Calculated properties

Compound  Symmetry  Method  Remark  Result
HfGeSi2O8  P21  PBEsol  -  mean nearest-neighbour (NN) distance of hafnium for a coordination number of 4 1.935 Å; mean nearest-neighbour (NN) distance of germanium for a coordination number of 4 1.746 Å
monoclinic HfSiO4  No. 3  PBEsol  -  mean nearest-neighbour (NN) distance of hafnium for a coordination number of 4 1.963 Å
monoclinic HfZr2Si3O12  No. 3  PBEsol  -  mean nearest-neighbour (NN) distance of hafnium for a coordination number of 4 1.937 Å; mean nearest-neighbour (NN) distance of zirconium for a coordination number of 4 1.988 Å
monoclinic GeHfN2O  No. 8  PBEsol  -  mean nearest-neighbour (NN) distance of hafnium for a coordination number of 4 2.051 Å
tetragonal HfNbZrTiO8  No. 82  PBE  doubtful  mean nearest-neighbour (NN) distance of hafnium for a coordination number of 4 2.123 Å; mean nearest-neighbour (NN) distance of niobium for a coordination number of 4 1.927 Å
monoclinic GeHf2O6  No. 5  PBEsol  -  mean nearest-neighbour (NN) distance of hafnium for a coordination number of 4 1.972 Å
triclinic Hf3SnGe2Si2O16  No. 1  PBEsol  -  mean nearest-neighbour (NN) distance of hafnium for a coordination number of 4 1.926 Å
Hf3Si3N8  C2  PBEsol  -  mean nearest-neighbour (NN) distance of hafnium for a coordination number of 4 2.073 Å
monoclinic HfSiN2O  No. 8  PBE  -  mean nearest-neighbour (NN) distance of hafnium for a coordination number of 4 2.065 Å
tetragonal HfZr3O8  No. 121  PBE  doubtful  mean nearest-neighbour (NN) distance of hafnium for a coordination number of 4 2.063 Å
tetragonal HfZr2TiO8  No. 82  PBEsol  doubtful  mean nearest-neighbour (NN) distance of hafnium for a coordination number of 4 2.033 Å